| Crystal | Case | Theory | Remark | Calculated VBM–CBM gap [eV] |
|---|---|---|---|---|
| RP-structured Sr5Ti4O13 | (001) film at -0.5% biaxial strain, space group Ccce | DD-PBE0 on r²SCAN+rVV10 geometries | not checked against measurements | 3.43 |